Simulation summary

Pt2PdSi2 [P4/mbm] was studied in rMS-RPBEl (remark: doubtful: it includes the strain energy of another functional's geometry), where its formation energy per atom equals -0.54 eV/atom.
Within SevenNet-l3i5 (machine-learned potential), GeTiV [I4/mmm, no. 139] is found to have a formation energy per atom of -0.55 eV/atom.
C$_4$V$_4$Zr [I4/m, no. 87] was studied in PBEsol, where its formation energy per atom equals -0.62 eV/atom.
Within PBEsol, ScPd4ZnGa2 [Immm] is found to have a formation energy per atom of -0.71 eV/atom.